Computed values

unsupported (001) nanosheet comprising 6 cationic layers of orthorhombic Pca21-Hf0.5Zr0.5O2, polar axis c, Hf and Zr in alternate planes, with 2 × (OH⁻ added on the positive face and H⁺ added on the negative face) per 26 Å² cell, faces named by its polarization as cut | r2SCAN+rVV10 (remark: not checked against measurements; the film left that phase as it relaxed, and what it became depends on the search; rough, as the bare film leaves this phase) | ΔE_rxn per pair of charges added to the faces (clean-slab reference, H2O consumed, exothermic if negative): -2.184 eV
unsupported 6-cation-layer ZrO2 (100) slab cleaved from the cubic Fm-3m phase, 2 H2O adsorbed on each surface per 26 Å² cell | LDA on r2SCAN+rVV10 geometries (remark: the same calculation in r2SCAN+rVV10 missed its lab check; the film left that phase as it relaxed, and what it became depends on the search; the bare film was held to its symmetry) | reaction energy per H2O taken up by the bare film (negative if exothermic): -2.697 eV